Simulation summary

Calculations on NaInGeSe<sub>4</sub> (P2<sub>1</sub>/c) with the Wannier-Mott model (on r2SCAN's masses and permittivity) (remark: by the Wannier-Mott model) yield a lowest singlet exciton binding energy based on G0W0 quasiparticle energies of 0.104 eV.
With the Wannier-Mott model (on r2SCAN's masses and permittivity), we obtain for CdIn2GeN4 (Pmn21) (remark: by the Wannier-Mott model) a lowest singlet exciton binding energy based on G0W0 quasiparticle energies of 0.016 eV.